CaAs (Fm-3m) by PBEsol => formation energy per atom -0.76 eV atom⁻¹
NaCdPS4 (I-4) by LDA (remark: doubtful: it includes the strain energy of another functional's geometry) => formation energy per atom -0.62 eV atom⁻¹
Hg5BeSe5Te (Pmm2) by r2SCAN => formation energy per atom -0.27 eV atom⁻¹
Ca3MgZn2N2P2 (Pm) by r2SCAN => formation energy per atom -0.92 eV atom⁻¹
Cu2CdSiS3Te (Cm) by PBEsol+D3(BJ) (remark: doubtful: it includes the strain energy of another functional's geometry) => formation energy per atom -0.39 eV atom⁻¹
MgPd5Zn2 (I4/mmm) by LDA (remark: doubtful: it includes the strain energy of another functional's geometry) => formation energy per atom -0.55 eV atom⁻¹
Sc4RuPd2Zn (R-3m) by LDA (remark: doubtful: it includes the strain energy of another functional's geometry) => formation energy per atom -0.70 eV atom⁻¹
Li2Ga2O3Te (C2) by PBEsol => formation energy per atom -1.60 eV atom⁻¹
Ca2Ag (Pnma) by BLYP (remark: doubtful: it includes the strain energy of another functional's geometry) => formation energy per atom -0.32 eV atom⁻¹
Zn4NiCuGa2 (P4/mmm) by SevenNet-l3i5 (machine-learned potential) => formation energy per atom -0.07 eV atom⁻¹
ordered FeS0.25Te0.75 (P4mm) by TM (remark: doubtful: it includes the strain energy of another functional's geometry) => formation energy per atom -0.13 eV atom⁻¹
Zr3Ti2Si3 (Cmcm) by PBEsol => formation energy per atom -0.81 eV atom⁻¹